DFT results

formula	space group	system	method	remark	result
dehydrated amorphous SiO2 with strained, exposed Si sites and 1.4 free OH/nm²	-	Br atom (in Br3Hf; bonded to Hf; one of 2 alike) of reacted HfBr4 (split into Br3Hf (on O and Si) and Br (on Si)), surface coverage 0.69 nm⁻²	r2SCAN on r2SCAN+rVV10 geometries	one small patch, and a learned potential made the glass; the surface is metastable, as it has a lower form; other products may be lower	Q_Bader of Br (ground state) -0.63 e; net Bader charge of the core-ionized bromine atom, core-hole charge included 0.08 e; Bader electrons gained by the adsorbate upon core-hole creation (overestimates the charge transfer) 0.18; full span of initial-state Br 3d5/2 XPS shifts within the set of like atoms (highest − lowest) 0.30 eV
gas-phase dissociation Ta(NEt)H3⁺ → Ta(NEt)H2⁺ + H	-	-	ωB97M-V//ωB97X-D3(BJ)	not checked against measurements	reaction energy for dissociation at 0 K 1.24 eV
one Cu adatom at the A step of Ir(111), the step with a square microfacet	-	-	transition-state theory on RPBE with r2SCAN+rVV10's prefactor	the same calculation in r2SCAN+rVV10 missed its lab check on barriers; only a scale, as the barrier is under 3 kT	terrace hopping rate per path at 400 °C 2e+11 s⁻¹
antipolar orthorhombic (Pbca) ZrO2 with Y on 6.25% of the cation sites and Ta on 6.25% of the cation sites	-	clamped to the polar phase's (001) plane at -2% biaxial strain, in its own lowest orientation, one quasi-random Zr28Y2Ta2O64 cell	HSE06 on r2SCAN+rVV10 geometries	not checked against measurements	theoretical band gap (counting any defect levels) 5.20 eV
wet-etch step in which aqueous H3PO4 breaks the Si-H bond of Si(OSiH3)3-H (cluster model for native oxide on silicon)	-	microsolvated by 3 extra waters, 1 mol/L etchant, associative route	PBE0-D3(BJ)/SMD//B3LYP-D4	this method missed its lab check; in ωB97M-V/SMD it lies below a neighboring minimum, so is no barrier from that side	free energy of TS1 (Si–O formation with H transfer) relative to the isolated reactants at 25 °C 60.7 kJ/mol
a 6-atom Ni cluster on bare β-Si3N4(0001)	-	lowest form found, unreacted with the surface	r2SCAN+rVV10	this method missed its lab check; the surface is metastable, as it has a lower form	energy released per atom when isolated adatoms aggregate into the cluster (positive if exothermic) 0.04 eV; energy to remove one atom from the cluster as an isolated adatom 0.06 eV; E_form per atom (vs. bulk metal) 0.35 eV; cohesive energy per atom of the adsorbed cluster, including its bonding to the surface, vs. free atoms (positive = bound) 4.50 eV; energy cost of dividing into two surface-bound clusters with 4 and 2 atoms -0.45 eV; energy cost of dividing into two surface-bound clusters with 3 and 3 atoms -0.50 eV
gas-phase ion-pair formation e⁻ + SiMe2(NC4H8) → SiMe2⁻ + NC4H8⁺ (rearranged) + e⁻	-	ligand: pyrrolidino	ωB97M-V//ωB97X-D3(BJ)	not checked against measurements	thermochemical onset at 0 K 7.61 eV
the gas-phase ion-pair formation e⁻ + AlCl2(OtBu) → AlCl2⁻ + OtBu⁺ (rearranged) + e⁻	-	-	ωB97M-V//ωB97X-D3(BJ)	not checked against measurements	thermochemical onset at 0 K 8.39 eV
monoclinic HfO2	P21/c	Au on Hf's site, net spin 1 μB at charge -4 and 0 μB at charge -5	r2SCAN meta-GGA	it has rearranged away from the named sites; one charge is never the lowest (negative U); an unsure charge correction	mass-weighted lattice relaxation ΔQ between the -4 and -5 charge states 4.73 amu^½ Å; largest single-atom relaxation between charge states -4 and -5 0.33 Å
Si(OH)3-NHSiH3 + HF reaction in water (Si–N bond breaking, silicon nitride cluster model)	-	microsolvated by 3 extra waters, 1 mol/L etchant, associative route	DLPNO-CCSD(T)/CBS//B3LYP-D4 plus ωB97M-V/SMD solvation	this method missed its lab check; the change with temperature is unreliable; ωB97M-V's Si-N barriers are far below those from measured etch rates	log10 of the Eyring rate constant per bond (s⁻¹) at 80 °C and 1 M etchant 3.4
the aqueous equilibrium [Co(HO2)(H2O)5]⁺ ⇌ [Co(HO2)(OH)(H2O)4] + H⁺	-	ligand, in any protonation state: peroxide	ωB97M-V/SMD//B3LYP-D4 with no outer waters and a literature proton hydration energy	this method missed its lab check; the method's mean absolute error on like measurements is 4.1 log units	dissociation constant (pKa, 25 °C) 10.2; standard Gibbs free energy of reaction at 25 °C 58.5 kJ/mol
free-standing hexagonal BN monolayer with one N atom replaced by Cu	-	-	HSE06 hybrid DFT	-	charge state with the lowest formation energy at midgap EF 0.00 e; highest thermodynamically stable charge state 1 e; smallest stable q (signed) -1 e
gaseous CoO(OH)2	-	name: dihydroxooxocobalt	CCSD(T)//ωB97X-D3(BJ)	not checked against measurements	vertical IE 10.76 eV; electron affinity at the fixed neutral geometry 2.20 eV; EA_ad 3.11 eV; vertical detachment energy (VDE) of the anion 4.03 eV
isolated Li⁰–Al⁰ atom pair	-	sign convention: + for a positive Al end, state: lowest found	scalar-relativistic r2SCAN	-	dipole moment at R = 2 Å -3.75 D; dipole moment at R = 2.2 Å -4.10 D
bare Ru(0001) surface	-	reaction [C4H7O]* + MoCl5 → Cl* + [C4H7O]MoCl4* at a full inhibitor layer of butanal (bound by butanal → C4H7O* + ½ H2; 3.8 per nm²), 10 Pa gas pressure, 1.57 nm² cell	transition-state theory on rev-vdW-DF2//r2SCAN+rVV10	not checked against measurements; from a constrained structure, not a true saddle; the rate leaves out the wait in a deeper state, so may be far too fast; the top may be a constrained point on the way into the layer; with estimated vibrations	log10 kr (reverse reaction, kr in s⁻¹) at 400 °C -0.6; log10 of the reaction probability at 400 °C -0.1
wurtzite AlN with Ca on 16.7% of the cation sites and Hf on 16.7% of the cation sites	-	(0001) film at +2% biaxial strain, one quasi-random Al32Ca8Hf8N48 cell	r2SCAN+rVV10	-	effective CN of N 3.5; mean bond length of nitrogen atoms 1.960 Å
Pca2_1 Hf0.5Zr0.5O2(111) ferroelectric capacitor with N-terminated VN(111) electrodes under short-circuit boundary conditions	-	6-cation-layer ordered-alloy film, NaCl-type VN coherently strained to it, single domain, atomically abrupt interfaces, cubic fluorite as the polarization reference	LDA on r2SCAN+rVV10 geometries	the same calculation in r2SCAN+rVV10 missed its lab check; the electrode is strained by up to 6.9%; an electrode reconstructed; includes any change in the interface's bonding	change in electron Schottky barrier height on polarization reversal (P away from minus toward the electrode) 0.11 eV
amorphous InGaZnO4 with a low mass density of 5.24 g cm⁻³	-	O atom (bonded to 1 In, 1 Ga and 1 Zn; 3.32 Å from the defect) at an O vacancy (charge +2; the missing O was bonded to 1 In, 1 Ga and 1 Zn; nearest metals In at 2.2 Å, Zn at 2.7 Å, Ga at 2.8 Å, Zn at 3.0 Å and Zn at 3.2 Å)	r2SCAN meta-GGA	such values missed their lab check; a learned potential made the glass	¹⁷O quadrupolar coupling constant C_Q 4.64 MHz; electric field gradient asymmetry parameter 0.54
an isolated pair of neutral Sc and Fe atoms	-	lowest electronic state found	scalar-relativistic r2SCAN	-	energy difference ΔE between the second-lowest and lowest electronic configurations found at a separation of 0.25 Å 0.16 eV; energy difference ΔE between the second-lowest and lowest electronic configurations found at a separation of 0.3 Å 0.90 eV; energy difference ΔE between the second-lowest and lowest electronic configurations found at a separation of 0.35 Å 0.25 eV; energy difference ΔE between the second-lowest and lowest electronic configurations found at a separation of 0.4 Å 0.37 eV; energy difference ΔE between the second-lowest and lowest electronic configurations found at a separation of 0.5 Å 0.29 eV; energy difference ΔE between the second-lowest and lowest electronic configurations found at a separation of 1.5 Å 0.33 eV
RhCl on Rh(211) with 7.5 preadsorbed O atoms per nm²	-	simulation cell of 1.07 nm² in the surface plane	rev-vdW-DF2	this method missed its lab check on clean surfaces; the layer rearranges into a higher form than its reference, and a lower one may exist	formation energy (reference species: Rh(s), HCl(g), H2(g)) -0.52 eV; change in adsorption energy relative to the clean surface (positive = weaker binding) 0.65 eV
R-type H-MoTe2 homobilayer undergoing interlayer translation from AbA BcB to AbA CaC registry	-	at 8 GPa vertical pressure, sites listed from the bottom up, capitals for anions	rev-vdW-DF2	the same calculation in r2SCAN+rVV10 missed its lab check; sensitive to the choice of valence shells	FK-model width of a shear domain boundary 1.59 nm
wurtzite Al0.67Sc0.33N with In on 12.5% of the cation sites	-	stress-free, one quasi-random Al26Sc16In6N48 cell, uniform polarization reversal through the layered hexagonal structure	HSE06 on r2SCAN+rVV10 geometries	not checked against measurements	polarization switching barrier 113.1 meV per formula unit
precursor complex in the gas-phase ligand metathesis of NbF5 with SiH2Cl2 giving NbClF4 and SiH2ClF	-	2S+1 = 1	r2SCAN-D4//ωB97X-D3(BJ)	not checked against measurements	enthalpy at 298 K with respect to the infinitely separated reactants -23.1 kJ/mol
[In(C7H6N2)(OH)(H2O)4]²⁺(aq)	-	octahedral, singlet, ligand bound by 1 ring N, protonated at ring N; ligand, in any protonation state: benzimidazole	ωB97M-V/SMD//B3LYP-D4 with no outer waters	-	E_HOMO -9.203 eV; LUMO energy (may be a diffuse state) 0.112 eV; implicit solvation energy -855.9 kJ/mol; μ (center-of-mass origin) 8.59 D
intermediate in the aqueous cleavage of the Ge-Ge bond of GeH(GeH3)2-GeH3 (a cluster model of germanium) by F⁻	-	3 further explicit waters, etchant at 1 mol/L, direct path with no adduct; at this point: with the bond broken and a new group on the center	ωB97M-V/SMD//B3LYP-D4	-	Ge(central)–Ge(leaving) Wiberg index 0.07; intrinsic atomic orbital (IAO) charge on the Ge center 0.54 e; IAO-derived partial atomic charge on the Ge being displaced -0.33 e; Ge-F Wiberg bond order (new bond) 0.48
monoclinic ZrO2	-	hydrogen-strontium pair (H_{i}–Sr_{Zr}), charge -1, C1 symmetry, local vibrational mode: the 2nd highest of 2, a bend or wag of H across its bond to O	r2SCAN meta-GGA	the structure may be metastable in r2SCAN	fractional contribution of the defect's hydrogen atom to the kinetic energy of the mode 0.95; fraction of the mode's kinetic energy on one O atom 0.98 Å from the defect H atom 0.02
amorphous Al2O3 with 7.2×10¹⁴ OH/cm²	-	reaction [C4H9O3P]H* + HfCl4 → [C4H9O3P]HfCl3* + HCl at a full inhibitor layer of butylphosphonic acid (bound by BuPO3H2 + OH* → PC4H10O3* + H2O; 5.4 per nm²), 10 Pa gas pressure, 1.11 nm² cell	transition-state theory on optB88-vdW//r2SCAN+rVV10	not checked against measurements; from a constrained structure, not a true saddle; one patch of a glass that a learned potential made; the reference layer relaxed to a lower form; the slab has a lower form; the top may be a constrained point on the way into the layer; with estimated vibrations	Arrhenius activation energy at 250 °C, relative to the adsorbed state 0.74 eV; log10 of the surface reaction rate constant relative to the adsorbed state, k in s⁻¹, T = 250 °C 5.4; log10 of the reaction probability at 250 °C -6.8
the gas-phase ion-pair formation e⁻ + CF3OCH3 → CF3⁻ + OCH3⁺ (rearranged) + e⁻	-	parent molecule: methyl trifluoromethyl ether	ωB97M-V//ωB97X-D3(BJ)	not checked against measurements	thermochemical onset at 0 K 9.80 eV
gas-phase reaction Fe(OAc)3 → Fe(OAc)2 + OAc	-	-	ωB97M(2)//PBE0-D3(BJ)	not checked against measurements	bond dissociation enthalpy (BDE) at 298 K 279.3 kJ/mol
bare Co(0001)	-	ordered monolayer of the phosphonic acid C12H27O3P (R-PO(OH)2 → RPO3H* + ½ H2, R = dodecyl), 3.81 molecules per nm², 1 per cell	rev-vdW-DF2	this kind of calculation missed its lab check; such tilts were far too large	tail-group tilt (from surface normal) 52 degrees
gas-phase ion-pair formation e⁻ + Mg(NMe2) → Mg⁺ + NMe2⁻ + e⁻	-	-	CCSD(T)//ωB97X-D3(BJ)	not checked against measurements	thermochemical onset at 0 K 8.42 eV
gas-phase dissociative ionization e⁻ + BCl3(OMe2) → BCl3⁺ + Me2O + 2 e⁻	-	-	B2GP-PLYP-D3(BJ)//ωB97X-D3(BJ)	not checked against measurements	thermochemical onset at 0 K 11.92 eV